First-principles data

When monoclinic CdSeTeZn (space group Pm) is calculated with DFT-PBE, the volume is 29.6 A^3/atom.
We ran r2SCAN+D3(BJ) on cubic AuCu2In (space group F-43m) (external pressure of 8 GPa) and found that its volume is 14.6 A^3/atom.
We ran DFT-PBE on rhombohedral Br3Cs3H3Lu (space group R3m) (external pressure of 1 GPa) and found that its volume is 31.2 A^3/atom.
We ran AM05 on tetragonal Ag6CdLi (space group P4/mmm) and found that its volume is 16.8 A^3/atom.